ordered PtGe₀.₂₅Si₀.₇₅ (space group P2₁/m, no. 11), Ag_Pt center (next to 2 Ge, 4 Pt and 4 Si), 6.25% Ag
functional: r2SCAN
density of states within about 0.4 eV of the Fermi energy: 0.264 states/eV per atom

Si₃Ge₂Sn (space group P3m1, no. 156), (11-20)-oriented surface, 6.0 Å film, hydrogen-capped
functional: PBEsol
calculated smallest valence-to-conduction band gap at the same k-point: 1.411 eV

indium (In) (space group I-43d, no. 220), (001)-oriented surface, 9.0 Å film
functional: r2SCAN
remark: doubtful
density of states within about 0.2 eV of the Fermi energy: 0.408 states/eV per atom

rock-salt ScC (space group Fm-3m), (001) surface, 9.3 Å film
functional: BLYP
density of states within about 0.2 eV of the Fermi energy: 0.816 states/eV per atom

ScInGaAlO₆ (space group Cm, no. 8)
functional: MACE-MPA-0 (machine-learned potential)
enthalpy of formation: -2.54 eV per atom

thorium titanate (ThTi₂O₆) (space group C2/m, no. 12), (010)-oriented surface, 5.7 Å film
functional: r2SCAN
calculated smallest valence-to-conduction band gap at the same k-point: 3.369 eV

W6Re (space group C2/m)
functional: r2SCAN
density of states within about 0.4 eV of the Fermi energy: 0.572 states/eV per atom

sudovikovite (platinum diselenide), In_Pt center, 1 in 9
functional: rev-vdW-DF2
energy of substitution: 0.40 eV